DFT results

## CrTi2O5 (P-1, triclinic), (100) surface
r²SCAN+U results
energy of adsorption Ead of H bound to an anion: 0.06 eV

## NaMo2(PO4)3 (C2, monoclinic), (100) surface, on: anion
r²SCAN+U results
energy of adsorption Ead of H bound to an anion: -1.51 eV

## Gd2CrO6 (C2/c, monoclinic), (42-1) surface, on: anion
r2SCAN results
energy of adsorption Ead of H bound to an anion: -2.64 eV

## Tl4Ca8FeTiTa10O39 (P1, triclinic), (001) surface, on: anion
r2SCAN results
energy of adsorption Ead of H bound to an anion: -1.40 eV

## KNaUSiO6 (P4_2/m, tetragonal), (101) surface, on: anion
r2SCAN results
energy of adsorption Ead of H bound to an anion: -1.72 eV

## NdCu2O4 (C2/c, monoclinic), (010) surface, on: anion
r2SCAN results
energy of adsorption Ead of H bound to an anion: -1.63 eV

## K3MoO5 (P4/nmm), (101) surface, on: anion
r²SCAN+U results
energy of adsorption Ead of H bound to an anion: -2.68 eV

## Ni2Mo3O12 (C2/c, monoclinic), (100) surface, on: anion
r²SCAN+U results
energy of adsorption Ead of H bound to an anion: -2.21 eV